DFT results

formula	system	method	remark	result
fluorite CaF2	V(Ca)–La(Ca), in its lowest form at each charge	HSEsol	the supercell may bias an open shell's anisotropy; not checked against measurements	slope of the formation energy with tensile biaxial strain in the (001) plane (charge 0, minimum over orientations) -159 meV/%; slope of the formation energy with tensile biaxial strain in the (001) plane (charge 0, maximum over orientations) -106 meV/%; slope of the formation energy with tensile strain under uniaxial stress along [110] (charge 0, minimum over orientations) -54 meV/%; slope of the formation energy with tensile strain under uniaxial stress along [110] (charge 0, maximum over orientations) -29 meV/%
amorphous In-Zn oxide (In:Zn = 1:3)	Zn atom (bonded to 4 O; 3.89 Å from the defect) at interstitial H (charge -1; as H on metal; nearest metals Zn at 1.6 Å, Zn at 1.7 Å, In at 3.0 Å, Zn at 3.0 Å and In at 3.1 Å)	LAK on r2SCAN geometries	such values missed their lab check; a learned potential made the glass; the structure isn't a minimum in HSE06; usually not the lowest form at this charge	quadrupole coupling C_Q of ⁶⁷Zn -17.7 MHz
intermediate in the gas-phase ligand-exchange reaction TiF4 + TiCl4 → TiClF3 + TiCl3F	singlet, with both the old and the new bonds	ωB97X-D3(BJ)	-	Ti-F distance (bond that the reaction breaks) 2.14 Å; Ti-F Mayer bond order (bond that the reaction breaks) 0.25; Ti-Cl distance (bond that the reaction breaks) 2.65 Å; Ti-Cl Mayer bond order (bond that the reaction breaks) 0.39; Ti-Cl distance (bond that the reaction forms) 2.30 Å; Ti-Cl Mayer bond order (bond that the reaction forms) 0.77
clean (2 × 1) Si(001) surface	band of the Si-C stretch of CH3 bonded to Si (one mode per cell) at the reacting site after the step SiH3CH3(g) → SiH2CH3* + H* (at the two atoms of one dimer (bare Si and bare Si)), 2.4 nm² cell	r2SCAN+rVV10	the product may have lower forms	mean length of the stretching bonds 1.870 Å; Cartesian force constant between the bond's two atoms (along the bond) 14.3 eV/Å²; share of the named motion in the band 78 %